L12 YPt3 in Pm-3m, +2% biaxial strain in the (001) plane, other dimensions held / DFT (r2SCAN) (remark: without LO-TO splitting) / highest optical phonon frequency at Γ 181 cm-1
InB₃P₄ in P-4m2 / PET-OMAD-S (machine-learned potential) (remark: without LO-TO splitting) / highest optical phonon frequency at Γ 747 cm-1
Al₂NP in R3m / DFT-PBE (remark: without LO-TO splitting) / highest optical phonon frequency at Γ 629 cm-1
cubic BaCl₂ in Fm-3m, 4 GPa / DFT-PBEsol (remark: without LO-TO splitting) / highest optical phonon frequency at Γ 195 cm-1